{"compound": "rock salt ZnO with uncompensated vacancies on 4.17% of the O sites", "system": "unstrained Zn₄₈O₄₆ supercell", "method": "r²SCAN", "remark": "not checked against measurements", "a lattice parameter [angstrom]": 4.262}
{"compound": "tetragonal (P42/nmc) Hf0.5Zr0.5O2 with Ge on 6.25% of the cation sites", "system": "clamped to the polar phase's (001) plane at -3% biaxial strain, in its own lowest orientation, one quasi-random Hf15Zr15Ge2O64 cell", "method": "PBEsol", "remark": "not checked against measurements; the tetragonal cell is distorted, and is tetragonal only on average", "minimum pseudocubic lattice parameter [angstrom]": 4.864, "intermediate-length cell edge in the pseudocubic setting [angstrom]": 5.109, "longest pseudocubic axis [angstrom]": 5.275}
{"compound": "cubic gallium phosphide (GaP)", "space_group": "F4̄3m", "system": "coherent twin boundary on (111), rotational twin, 2% biaxial compressive strain in-plane, periodic images 35 Å apart", "method": "HSE06 on r2SCAN geometries", "remark": "not checked against measurements", "calculated energy gap Eg of the pristine crystal (no fault) [eV]": 2.064}
{"compound": "diamond cubic Si", "space_group": "Fd-3m", "system": "Au on Si's site next to interstitial F, charge 0, spin 1, about Cs symmetry, nucleus: Si with 3 Si at 2.33 to 2.34 Å and 1 Au at 2.43 Å, with the most spin, mean of 3 alike", "method": "DD-PBE0 on HSE06 geometries", "remark": "the ground state is unsure", "Voronoi atomic spin population ρ [electrons]": 0.263}
{"compound": "amorphous InGaZnO_x (In/Ga/Zn molar ratio 2/1/1)", "system": "In atom (bonded to 5 O; to 6 O without the defect; 3.53 Å from the defect) at an O vacancy (charge +2; the missing O was bonded to 3 In; nearest metals In at 2.2 Å, In at 2.5 Å, Ga at 2.7 Å, Zn at 2.7 Å and Zn at 2.8 Å)", "method": "r²SCAN", "remark": "such values missed their lab check, which had only other elements; a learned potential made the glass; includes a lasting rearrangement of the glass", "C_Q(¹¹⁵In) [MHz]": -328, "ηQ": 0.84}
{"compound": "W(110)/a-HfO₂/W(110) stack with 6.2 extra O atoms per nm²", "system": "Hf atom (bonded to 7 O at 2.05 to 2.35 Å; 3.1 Å into the amorphous HfO2 from the electrode's outer plane) in a stack", "method": "LAK ΔSCF on r2SCAN geometries", "remark": "atoms' shifts narrowly missed their lab check; one small model of the interface; the stack has a lower, rebuilt form; a final state screened by an electron from the metal, up to 1 eV under the poorly screened one; the oxide's binding energies are probably too high", "ΔEB(Hf 4f) relative to HfF₄ vapor (solid referred to the Fermi level, vapor to the vacuum level) [eV]": -8.40}
{"compound": "B3 aluminum arsenide", "system": "vacancy on As's site, N_defect = 1e20 cm^-3, charge state +3, free-carrier scattering omitted", "method": "PBEsol (partly with r2SCAN force constants) + T-matrix and Boltzmann transport", "remark": "the same calculation in r2SCAN missed its lab check on dopants that give free carriers; the defect's scattering is probably a little low; a lower structure may have been missed; this charge state may not be the stable one", "defect contribution to the mean phonon scattering rate at 0.5 THz [ns⁻¹]": 0.24, "defect contribution to the mean phonon scattering rate at 1 THz [ns⁻¹]": 4.5, "defect contribution to the mean phonon scattering rate at 1.5 THz [ns⁻¹]": 32, "defect contribution to the mean phonon scattering rate at 2 THz [ns⁻¹]": 170, "defect contribution to the mean phonon scattering rate at 3 THz [ns⁻¹]": 140, "defect contribution to the mean phonon scattering rate at 4 THz [ns⁻¹]": 130}
{"compound": "fluorite-type CoSi2", "space_group": "Fm-3m", "experiment": "a = 5.365 Å (300 K)", "method": "RPBE", "unit-cell parameter a [angstrom]": 5.391}
{"compound": "β-silicon nitride", "system": "C_Si-C_Si associate, defect charge -2, Cs point symmetry", "method": "r²SCAN", "remark": "further local modes may be missing", "mean bond length d_C–N from the second C of the defect pair to its 3 nearest N atoms (84-atom host supercell, 1×1×1 k-mesh) [angstrom]": 1.477, "average C–N bond length over 3 bonds to one of the defect's two C atoms in a 84-site supercell with one k-point [angstrom]": 1.478, "total spin moment m_spin [μ_B]": 0}
{"compound": "Mo(OH)Cl₄* → MoCl₄* + OH* on Si-terminated tetragonal MoSi₂(112)", "method": "optB88-vdW//rev-vdW-DF2", "remark": "the same calculation in rev-vdW-DF2 missed its lab check; no saddle was found on the path; further bonds break past the saddle", "energy barrier of the proposed pathway from the adsorbed reactant [eV]": 0.00}
{"compound": "theta-alumina", "system": "migration of the Mg interstitial, path: the lowest for long-range travel along one line, charge +2", "method": "HSE06", "remark": "not checked against measurements", "migration energy ΔEm [eV]": 0.48}
{"compound": "near-interface Si dangling bond backed by three C, Al₂O₃ on 4H-SiC(0001)", "system": "0.9 Å into the 4H-SiC from interface 1, the Si face, (0001), of 4H-SiC against Al2O3, total charge +1, reaction: among the atoms of Si-H + H in a bond of the channel, a step that breaks C-H, Si-H and Al-O and forms O-H", "method": "r²SCAN", "remark": "one path at one site in one model; a more direct path may be much lower; only H's modes are counted; not checked against measurements", "ZPE correction to Ea,fwd with ordinary hydrogen (protium) [eV]": -0.104, "zero-point energy correction to the forward activation energy, with deuterium [eV]": -0.074, "ΔZPE of the reverse barrier with hydrogen [eV]": -0.154, "zero-point energy correction to the reverse barrier for deuterium [eV]": -0.109, "reaction ZPE change, products minus reactants, with ¹H [eV]": 0.050, "zero-point energy contribution to ΔE of reaction, with deuterium [eV]": 0.035}
{"compound": "reactant complex of the gas-phase reaction HfCp2Cl2 + SiH3OH → Hf(OSiH3)Cp2Cl + HCl", "system": "singlet; second reactant: a molecular model of a lone silanol, in its smallest model; surface modeled: silica", "method": "ωB97X-D3(BJ)", "distance between the Hf and Cl atoms whose bond is broken in the reaction [angstrom]": 2.44, "Mayer bond index of the Hf-Cl bond that the reaction cleaves": 0.92, "distance between the H and O atoms whose bond is broken in the reaction [angstrom]": 0.97, "Mayer bond index of the H-O bond that the reaction cleaves": 0.88, "hafnium–oxygen distance for the bond that the reaction forms [angstrom]": 3.94, "Mayer bond order of the new Hf–O bond made by the reaction": 0.05}
{"compound": "amorphous InGaZnO_x (In/Ga/Zn molar ratio 5/1/6)", "system": "metal with the most spin at an O vacancy (charge +1)", "method": "r²SCAN", "remark": "not checked against measurements; a learned potential made the glass; this method's Ga and In couplings were 30 to 70% too small in two measured radicals; the isotropic part lacks core polarization; such forms are almost never the stable ones; most sites may ionize in a larger cell", "isotropic ⁶⁹Ga hyperfine coupling (mean over 5 sites where that is Ga) [MHz]": 1237, "isotropic ⁶⁹Ga hyperfine coupling (lowest of 5 sites where that is Ga) [MHz]": 574, "isotropic ⁶⁹Ga hyperfine coupling (highest of 5 sites where that is Ga) [MHz]": 2294, "scatter (1σ) of the isotropic ⁶⁹Ga hyperfine coupling (over 5 sites where that is Ga) [MHz]": 684}
{"compound": "amorphous InGaZnO_x (In/Ga/Zn molar ratio 10/1/1)", "system": "O atom (bonded to 4 In at 2.12 to 2.52 Å), no defects, quench #4", "method": "LAK on r2SCAN geometries", "remark": "such values missed their lab check; a learned potential made the glass", "C_Q (e²qQ/h) of ¹⁷O [MHz]": 1.10}
{"compound": "polar orthorhombic (Pca21) Hf0.5Zr0.5O2 with Mn on 9.38% of the cation sites and compensating vacancies on 4.69% of the O sites", "system": "stress-free, one quasi-random Zr15Hf14Mn3O61 cell, single domain, axis 1 the long one and 3 along the polarization as counted from fluorite", "method": "PBEsol", "remark": "not checked against measurements", "d33 piezoelectric coefficient [pm/V]": -2.4, "d31 piezoelectric coefficient [pm/V]": 1.8, "d32 piezoelectric coefficient [pm/V]": -3.0, "d15 piezoelectric coefficient [pm/V]": 1.9, "d24 piezoelectric coefficient [pm/V]": 14.8, "thin-film piezoelectric coefficient d33,f along c, substrate-clamped [pm/V]": -2.95}
{"compound": "aqueous cleavage of the Si-O bond of Si(OH)2-O in the ring Si(OH)2O(SiH2O)3 (a cluster model of SiO2) by HF", "system": "3 additional explicit water molecules, 1 M etchant, associative mechanism", "method": "B3LYP-D4/C-PCM", "remark": "this method missed its lab check", "Gibbs free energy increase at 25 °C between the two points that define the ωB97M-V barrier [kJ mol⁻¹]": 60.4}
{"compound": "cubic gallium arsenide (GaAs)", "space_group": "F4̄3m", "system": "As on Ga's site at the As core of the 90° Shockley partial, Burgers vector 1/6⟨112⟩, line along ⟨110⟩, glide plane (111), core structure: glide set, with the double-period reconstruction, one defect per 16.0 Å of line", "method": "HSE06 on r2SCAN geometries", "remark": "the same calculation in r2SCAN missed its lab check in Si", "segregation energy to the dislocation for charge state 0, sign chosen so that positive means attraction [eV]": 1.21}
{"compound": "a-BN (sp²)", "system": "reaction B-N + H2 → B-H + H-N of one molecule with one B-N bond, lowest obtained in a survey of bonds of the same type", "method": "r2SCAN on r2SCAN+rVV10 geometries", "remark": "the same calculation in r2SCAN+rVV10 missed its lab check on reaction energies; the glass is a bond-switching model", "product-state energy with the free molecule plus empty glass as the zero of energy (negative = more stable) [eV]": -2.47}
{"compound": "missing O atom near the interface of amorphous Al₂O₃ with amorphous In₃GaZn₂O₈", "system": "2.1 Å into the amorphous Al2O3 from interface 2, total charge +1, reaction: H in the O vacancy → the vacancy + H on a nearby anion", "method": "HISS", "remark": "one path at one site in one model; not checked against measurements", "energy barrier from the initial state to the transition state [eV]": 3.11}
{"compound": "amorphous InGaZnO₄ generated with a cooling rate of 270 K/ps", "system": "O atom (bonded to 1 In, 1 Ga and 1 Zn at 1.91 to 2.04 Å), no defects, quench #3", "method": "r2SCAN with semicore states", "remark": "such values missed their lab check; a learned potential made the glass", "C_Q (e²qQ/h) of ¹⁷O [MHz]": 5.61}
{"compound": "indium zinc oxide (amorphous, 1 In per 3 Zn)", "system": "O atom (neighbours Zn at 1.95 Å (which has 4 O), Zn at 1.99 Å (5 O), Zn at 2.05 Å (4 O), In at 2.31 Å (5 O); H at 2.22 Å; 2.22 Å from the defect) at interstitial H (charge 0; as H on metal; nearest metals Zn at 1.8 Å, Zn at 2.0 Å, In at 2.3 Å, In at 3.0 Å and Zn at 3.1 Å)", "method": "LAK on r2SCAN geometries", "remark": "a learned potential made the glass; the structure isn't a minimum in HSE06; this form is never the stable one in HSE06", "A_iso(¹⁷O) [MHz]": -50.0, "¹⁷O hyperfine tensor eigenvalue closest to zero [MHz]": -23.0, "intermediate-magnitude ¹⁷O A-tensor principal component [MHz]": -24.0, "largest-magnitude principal component of the oxygen-17 hyperfine interaction [MHz]": -103}
{"compound": "[Pb(NH₃)(H₂O)₅]2+ (solvent: water)", "system": "distorted pentagonal pyramidal, singlet", "method": "ωB97M-V/SMD//B3LYP-D4 with no outer waters", "ε_HOMO [eV]": -10.588, "LUMO energy (may be a diffuse state) [eV]": 0.490, "solvation energy ΔE_solv in implicit solvent [kJ mol⁻¹]": -902.2, "dipole moment (origin at the center of mass) [D]": 8.57}
{"compound": "amorphous SiO₂ film surface with an areal OH density of 4.1/nm²", "system": "bis(tert-butylimido)bis(dimethylamido)molybdenum adsorbed on a full inhibitor layer of acetic acid (bound by AcOH + OH* → C2H3O2* + H2O; 3.4 per nm²), 1.45 nm² surface unit cell", "method": "HSE06-D3(BJ)//r2SCAN+rVV10", "remark": "not checked against measurements; one patch of a glass that a learned potential made; the slab has a lower form", "adsorption energy of the intact molecule, negative when bound [eV]": -0.93}
{"compound": "reaction SiO(OH)₂(g) + e⁻ → Si(OH)₂⁺(g) + O(g) + 2e⁻", "method": "CCSD(T)//ωB97X-D3(BJ)", "remark": "not checked against measurements", "thermodynamic threshold energy at 0 K [eV]": 14.86}
{"compound": "rutile SnO2", "space_group": "P42/mnm", "system": "In on Sn's site next to Nb on Sn's site, charge 0, atom: In with 6 O at 2.10 to 2.25 Å, part of the defect", "method": "r2SCAN ΔSCF", "remark": "such values missed their lab check, which had only other elements", "In 3d binding energy minus that of indium substituting for tin in charge state -1 [eV]": 0.79, "initial-state contribution to the In 3d core-level shift relative to substitutional In on the Sn site in charge state -1 [eV]": 0.82, "final-state relaxation contribution to the In 3d BE shift (reference: In on the Sn sublattice at charge -1) [eV]": -0.03}
{"compound": "wet-etch step in which HF and H₃O⁺ in water jointly break the Ti-O bond of the TiO₂ cluster model Ti(OH)₂F-OTi(OH)₃", "system": "route starting with metal binding of the new group, in 1 M pre-associated etchant with 3 extra explicit solvent waters", "method": "ωB97M-V/SMD//B3LYP-D4", "remark": "this method missed its lab check; the metal has fewer neighbors than in many solids, so may react far more easily than its film; the metal may hold too few waters; ωB97M-V's barriers on metals are below measured ones; forms with a further bridge, which can be much lower, were left out", "ΔE‡_elec(gas) contribution to ΔG‡ (25 °C) [kJ mol⁻¹]": 39.6, "continuum solvation contribution to the Gibbs energy of activation at 25 °C [kJ mol⁻¹]": 26.6, "zero-point energy contribution to the Gibbs free energy of activation at 25 °C [kJ mol⁻¹]": -6.0, "thermal enthalpy contribution to the Gibbs free energy of activation at 25 °C [kJ mol⁻¹]": -2.5, "contribution of the entropy of activation to ΔG‡ at 25 °C (−TΔS‡) [kJ mol⁻¹]": 4.5}
{"compound": "clean Ru(0001) surface", "system": "C atom (in C11H13Hf; bonded to 3 H and Hf, and to 3 Ru of the surface) of reacted HfCp2Me2 (split into C11H13Hf (on Ru) and CH3 (on Ru)), coverage 0.99 × 10¹⁴ cm⁻²", "method": "RPBE ΔSCF on r2SCAN+rVV10 geometries", "remark": "its lab check passed, but had no case like this; other products may be lower", "EB(C 1s) (EF = 0, calibrated to one experimental line) [eV]": 284.92}
{"compound": "aqueous conversion of [Co(C3H6NO2)(H2O)4]⁺ (octahedral, quartet, ligand bound by 1 amine N and 1 carboxyl O) to [Co(C3H6NO2)(H2O)3]⁺ (trigonal bipyramidal, quartet, ligand bound by 1 amine N and 1 carboxyl O)", "system": "balanced by liquid water; ligand, in any protonation state: L-alaninate", "method": "ωB97M-V/SMD//B3LYP-D4 with no outer waters", "remark": "not checked against measurements", "standard Gibbs energy difference (products − reactants) at 25 °C [kJ mol⁻¹]": 18.2}
{"compound": "polar orthorhombic (Pca21) ZrO2 with Ti on 25% of the cation sites", "system": "stress-free, one quasi-random Zr24Ti8O64 cell, single domain, axis 1 the long one and 3 along the polarization as counted from fluorite", "method": "r2SCAN+rVV10", "remark": "not checked against measurements", "elastic constant C44 [GPa]": 72, "elastic constant C55 [GPa]": 22, "elastic constant C66 [GPa]": 84}
{"compound": "the gas-phase ligand exchange Rh(CH2CHCH2)3 + SiH3N(CH3)2 → Rh(CH2CHCH2)2(N(CH3)2) + SiH3CH2CHCH2", "method": "ωB97X-D3(BJ)", "entropy of the singlet transition state for step 2 of 2 relative to the separated reactants at 298 K and 1 bar [J/(mol K)]": -180.9, "zero-point part of the activation enthalpy with respect to the separated reactants in step 2 of the 2-step singlet mechanism [kJ mol⁻¹]": -0.6}
{"compound": "Cu2O(100) with 5.6 bridging OH per nm² (a model of copper's native oxide)", "system": "reaction O-H* + Ru(dmpd)2 → O-Ru(dmpd)* + Hdmpd (Ru(dmpd)2 = bis(2,4-dimethylpentadienyl)ruthenium), 1.43 nm² cell, gas at 10 Pa", "method": "transition-state theory on HSE06-D3(BJ)//r2SCAN+rVV10", "remark": "r2SCAN+rVV10 missed its lab check on sticking probabilities; the saddle may be that of another motion", "Ea(from adsorbed state, 250 °C) in the Arrhenius rate law [eV]": 1.23, "log k (base 10, k in s⁻¹) for the surface reaction from the adsorbed state at 250 °C": 1.3, "log10(k_−1/s⁻¹) for the reverse step at 250 °C": 9.7, "log10 of the reaction probability at 250 °C": -6.9}